Simulation summary

alpha-aluminum(III) oxide (space group R-3c), nearest-neighbor Zn_Al–C_Al pair, charge +1, spin 1/2, about C1 symmetry, nucleus: C with 3 O at 1.28 to 1.30 Å, part of the defect, 2.83 Å from the atom with the most spin | PBEsol on HSE06 geometries | isotropic ¹³C hyperfine coupling a -0.17 MHz | axial ¹³C hyperfine coupling b (A∥ = a + 2b) 0.52 MHz | net spin on the atom (in its Voronoi cell) 0.000 electrons
low-density amorphous structure of InGaZnO4 at 5.24 grams per cubic centimetre, Zn atom (bonded to 4 O; 3.94 Å from the defect) at an O vacancy with one H 3.1 Å away (charge -1; as H on metal; the missing O was bonded to 1 In, 2 Ga and 1 Zn; the metals nearest to the vacant site are Zn at 1.6 Å, In at 2.0 Å, Ga at 2.3 Å, In at 3.2 Å and Ga at 3.4 Å) | r²SCAN (remark: such values missed their lab check; a learned potential made the glass; it may ionize in a larger cell; metals trap two of the electrons, and in HSE06 such forms are almost never as stable as charge +1) | quadrupole coupling C_Q of ⁶⁷Zn 22.8 MHz | field-gradient asymmetry η 0.54
α-Ga2O3 (R-3c) with Ce on 3.12% of the Ga sites (1.3×10²¹ cm⁻³), periodic array of neutral dopants, at the undoped r2SCAN lattice, no spin-orbit coupling | LAK on r2SCAN geometries (remark: not checked against measurements; dopant states pin the Fermi level, so the carrier count is an estimate) | Fermi level above the conduction band edge (undoped host with as many electrons in rigid bands) 0.268 eV | density of states at the Fermi level (undoped host with as many electrons in rigid bands) 5.4e+20 per eV per cm³
amorphous oxide of In and Zn in the atomic ratio 1:1, O atom (bonded to 3 In and 1 Zn; 3.05 Å from the defect) at an O vacancy holding one H (charge +1; as H on metal; the missing O was bonded to 2 In and 2 Zn; nearest metals Zn at 1.9 Å, In at 2.1 Å, Zn at 2.6 Å, In at 3.0 Å and In at 3.6 Å) | HSE06 on r2SCAN geometries (remark: such values missed their lab check; a learned potential made the glass; the sign means little, as η is near 1) | quadrupole coupling C_Q of ¹⁷O 3.89 MHz
the reactant complex of the gas-phase abstraction Ir(Me-amd)(CO)2 + OH → Ir(CH3NC(CH2)NCH3)(CO)2 + H2O, doublet; Me-amd: N,N'-dimethylacetamidinate | PBE0-D3(BJ)//ωB97X-D3(BJ) (remark: not checked against measurements) | enthalpy at 298 K relative to the separated reactants -116.4 kJ/mol
restructured bare (001) surface of monoclinic ZrO2 following uptake of 2.8 HCl per nm², surface unit cell of 1.07 nm² | HSE06//r2SCAN+rVV10 (remark: a rebuilt layer, which a real surface needn't reach) | shift of the vacuum level from the unmodified surface (against the potential deep in the slab) 0.02 eV
Mo2C (space group Pbcn), B migration by the interstitial mechanism, in the slowest direction, along [010] | r2SCAN+rVV10 + harmonic transition-state theory on rescaled r2SCAN geometries and vibrations (remark: not checked against measurements; one saddle of the network is mostly a move of host atoms, with an assumed prefactor; most of the impurity would be trapped at vacancies, so a measured diffusivity would be lower) | log10 of the diffusivity in m²/s (100 °C) -44.1 | log10 of the diffusivity in m²/s (400 °C) -27.1 | log10 of the diffusivity in m²/s (800 °C) -19.2 | activation energy of diffusion (Arrhenius slope at 400 °C) 2.83 eV | log10 of the diffusion prefactor D0 in m²/s (400 °C) -5.8
Mn substituting for Si at the (131) twin boundary in C54 TiSi2, substituting on the most compressed Si site, one solute atom per 0.73 nm², with a the shortest axis and c the longest | r²SCAN (remark: not checked against measurements) | segregation energy from a substitutional site in bulk TiSi2 (negative if bound) -0.51 eV